| Crystal | Symmetry | Case | Functional | Remark | Work function Φ [eV] |
|---|---|---|---|---|---|
| TiVO4 | - | (110) film, about 14 Å thick ({112} on the underlying tetragonal axes), with Se for the outermost O | HSE | - | 5.72 |
| (100) Ir1 Pt1 surface | P4/nmm | thickness t = 9.6 Å | HSE | - | 5.09 |
| Au1 In1 Pd2 Sn2 | - | (10-10) surface slab, thickness ≈ 12 Å, indices referred to the ordered cell, Pb substituted for the outermost Sn | r²SCAN | doubtful: the cells may differ in a second way, such as a distortion that only some of them made, so their differences needn't come from the stated change | 3.93 |
| (010) Ag2 Ca1 Mg5 surface | Immm | thickness t = 13.0 Å | optB88-vdW | - | 3.34 |
| MgIrRhAl | F-43m | (110) surface, 4.3 Å film | GGA-PBEsol | - | 4.47 |
| (10-10) Cu1 Ga1 U1 surface | P63/mmc | thickness t = 7.9 Å | LDA | - | 4.79 |
| S3 Sn2 | - | S-site P (P_S) (2-fold site) in a sheet, 1 of 18 replaced | MS0 | - | 5.27 |
| (100) Au1 Ba2 Se1 surface | Pmmn | thickness t = 9.1 Å | GGA-PBEsol | - | 2.49 |
| IrBiTe | P213 | (001) surface, 9.8 Å film | r²SCAN+SOC | - | 4.51 |
| HfWN | P3m1 | (11-20) surface, 7.8 Å film | r²SCAN | - | 3.34 |
| (010) Al1 Au2 surface | Cmc21 | thickness t = 4.4 Å | HISS | - | 4.60 |
| Fe2 La1 Si1 | - | (11-20) surface slab, thickness ≈ 8 Å, indices referred to the ordered cell, Ni substituted for the outermost Fe | r²SCAN | doubtful | 3.52 |
| (001) Au6 Cu5 In1 surface | P2/m | thickness t = 6.6 Å | HSE | doubtful: the differences between the cells may be largely numerical noise or rounding | 4.91 |
| (110) Ca4 Mg5 Sc1 surface | P4/mmm | thickness t = 8.0 Å | LDA | - | 2.28 |
| WMoSiGe3 | Cm | (010) surface, 9.8 Å film | WC | - | 4.62 |
| (100) Co1 Cu2 Ni3 surface | Pmn21 | thickness t = 7.4 Å | HSE | doubtful | 4.16 |
| (110) Os1 Sb1 Ta1 surface | F-43m | thickness t = 6.5 Å | HSE | - | 4.29 |
| (010) Ag1 Pt5 Zn6 surface | Cmmm | thickness t = 12.0 Å | HSE | - | 4.67 |
| (100) Hf1 O4 W1 surface | P4/nmm | thickness t = 7.1 Å | LDA | doubtful: the cells may differ in a second way, such as a distortion that only some of them made, so their differences needn't come from the stated change | 3.83 |
| (010) Ta5 W1 surface | Cmmm | thickness t = 6.9 Å | GGA-PBEsol | - | 4.87 |
| (100) Al8 Rh1 surface | I4/mmm | thickness t = 8.4 Å | HSE | - | 3.97 |
| ScGaAl | - | (001) film, about 8 Å thick (on the ordered crystal's own axes) | LDA | - | 3.22 |
| (10-11) Ag2 Al2 Cu1 surface | R-3m | thickness t = 9.9 Å | r²SCAN | - | 4.12 |
| (10-10) Co3 Fe1 Sc2 surface | P63/mmc | thickness t = 4.2 Å | GGA-PBEsol | - | 3.35 |
| CaScTiPt2 | I-4m2 | (100) surface, 6.6 Å film | GGA-PBEsol | - | 3.68 |
| (10-10) Mg1 Pd3 Sc2 surface | P-3m1 | thickness t = 7.9 Å | r²SCAN | - | 3.59 |
| (10-11) Ir6 Nb7 surface | R-3m | thickness t = 13.4 Å | r²SCAN | - | 4.42 |
| TaPt2 | - | (001) film, about 10 Å thick | GGA-PBEsol | - | 5.03 |
| (001) Nb4 Ta1 surface | I4/m | thickness t = 4.9 Å | GGA-PBEsol | - | 3.78 |
| (110) Zn1 Zr5 surface | P4/mmm | thickness t = 8.9 Å | r²SCAN+rVV10+SOC | - | 4.07 |
| Sc3Ru2Al | P4/mmm | (110) surface, 4.6 Å film | r²SCAN+SOC | - | 4.03 |
| Ta4AuSiC2 | P-6m2 | (11-20) surface, 6.3 Å film | HSE | - | 3.91 |